Simulation summary

| formula | space group | case | method | remark | result |
|---|---|---|---|---|---|
| Ag2MgGeS4 | Pmn21 | neutral Mg-site vacancy, supercell of 32 atoms | DFT-r2SCAN | - | average nearest-neighbor outward relaxation at the defect site -0.089 Å; maximum host-atom displacement 0.265 Å |
| Sn2PbS3 | P-1 | neutral Sn antisite on the Pb site, supercell of 36 atoms | DFT-r2SCAN | - | average nearest-neighbor outward relaxation at the defect site -0.069 Å; maximum host-atom displacement 0.104 Å |
| Cu4BaAs2 | R-3m | neutral As-site vacancy, supercell of 28 atoms | DFT-PBEsol | - | average nearest-neighbor outward relaxation at the defect site -0.143 Å; maximum host-atom displacement 1.271 Å |
| NbTi3Zr2N6 | P3m1 | neutral Nb antisite on the Zr site (site 2 of 2), supercell of 48 atoms | DFT-r2SCAN | - | average nearest-neighbor outward relaxation at the defect site -0.006 Å |
| Sn8Cu7Au | P-3m1 | neutral Sn-site vacancy (site 2 of 4), supercell of 48 atoms | DFT-r2SCAN | - | average nearest-neighbor outward relaxation at the defect site 0.022 Å; maximum host-atom displacement 0.075 Å |
| Fe4Cu3CdO12 | Im-3 | neutral Fe vacancy, 40-atom cell | DFT-r2SCAN | - | average nearest-neighbor outward relaxation at the defect site 0.178 Å; maximum host-atom displacement 0.446 Å |
| Ti6ZnGa | P4/mmm | neutral Ti vacancy (next to 2 Ga, 8 Ti and 2 Zn), 32-atom cell | DFT-r2SCAN | - | average nearest-neighbor outward relaxation at the defect site -0.027 Å; maximum host-atom displacement 0.088 Å |
| PdV2 | Fd-3m | neutral Pd-site vacancy, supercell of 24 atoms | DFT-r2SCAN | - | average nearest-neighbor outward relaxation at the defect site -0.014 Å; maximum host-atom displacement 0.033 Å |
| Al2Mg2Se3Te2 | P-3m1 | neutral Se-site vacancy (6-fold site), supercell of 36 atoms | r²SCAN+D3(BJ) | - | average nearest-neighbor outward relaxation at the defect site -0.024 Å; maximum host-atom displacement 0.058 Å |
| Al5InP6 | C222 | neutral Al-site vacancy (site 2 of 3), supercell of 24 atoms | DFT-r2SCAN | doubtful: the cell, or its vacuum, may be too small for this result | average nearest-neighbor outward relaxation at the defect site 0.380 Å; maximum host-atom displacement 0.857 Å |
| Ni5Co4Fe3 | P2/m | neutral Ni-site vacancy (site 1 of 3), supercell of 24 atoms | DFT-PBEsol | - | average nearest-neighbor outward relaxation at the defect site -0.029 Å; maximum host-atom displacement 0.049 Å |
| Al8PdTi2 | P4/mmm | neutral Ti antisite on the Pd site, supercell of 44 atoms | DFT-r2SCAN | - | average nearest-neighbor outward relaxation at the defect site 0.025 Å; maximum host-atom displacement 0.040 Å |
| AgCuZn2 | I-4m2 | neutral Cu-on-Zn antisite (site 1 of 2), 36-atom cell | DFT-r2SCAN | - | average nearest-neighbor outward relaxation at the defect site -0.028 Å; maximum host-atom displacement 0.095 Å |
| Ga3BNAs3 | P1 | neutral As-site vacancy (next to 4 Ga), supercell of 32 atoms | DFT-r2SCAN | - | average nearest-neighbor outward relaxation at the defect site -0.448 Å; maximum host-atom displacement 0.573 Å |
| Al3NiPtRh | P4mm | neutral Ni-site vacancy, supercell of 24 atoms | DFT-r2SCAN | - | average nearest-neighbor outward relaxation at the defect site -0.040 Å; maximum host-atom displacement 0.044 Å |
| Al4GaIn3As8 | Pm | neutral As-site vacancy (site 8 of 8), supercell of 32 atoms | DFT-r2SCAN | - | average nearest-neighbor outward relaxation at the defect site -0.197 Å; maximum host-atom displacement 0.543 Å |
| Na5H4F | R-3m | neutral H-site vacancy (site 2 of 2), supercell of 40 atoms | DFT-r2SCAN | - | average nearest-neighbor outward relaxation at the defect site 0.047 Å; maximum host-atom displacement 0.049 Å |
| V2U | Fd-3m | neutral vanadium-site vacancy, supercell of 24 atoms | DFT-r2SCAN | - | average nearest-neighbor outward relaxation at the defect site -0.620 Å; maximum host-atom displacement 0.738 Å |
| TiTaW14 | Cmmm | neutral W vacancy (site 5 of 6), 32-atom cell | DFT-r2SCAN | - | average nearest-neighbor outward relaxation at the defect site -0.032 Å; maximum host-atom displacement 0.037 Å |
| Yb2CdS4 | I41/amd | neutral Cd vacancy, 28-atom cell | DFT-r2SCAN | - | average nearest-neighbor outward relaxation at the defect site 0.091 Å; maximum host-atom displacement 0.092 Å |
| In4IrLa | Pmma | neutral Ir-site vacancy, supercell of 24 atoms | DFT-r2SCAN | - | average nearest-neighbor outward relaxation at the defect site -0.059 Å; maximum host-atom displacement 0.345 Å |
| PdBa4SeI2 | P2/m | neutral Pd-site vacancy, supercell of 32 atoms | DFT-r2SCAN | - | average nearest-neighbor outward relaxation at the defect site 0.097 Å; maximum host-atom displacement 0.127 Å |
| Pd6Ge2S | P31m | neutral Ge-site vacancy, supercell of 27 atoms | DFT-r2SCAN | - | average nearest-neighbor outward relaxation at the defect site 0.020 Å; maximum host-atom displacement 0.390 Å |
| Sn2Ni9Sb | I4/mmm | neutral Ni-site vacancy (site 3 of 4), supercell of 48 atoms | DFT-r2SCAN | - | average nearest-neighbor outward relaxation at the defect site -0.004 Å; maximum host-atom displacement 0.055 Å |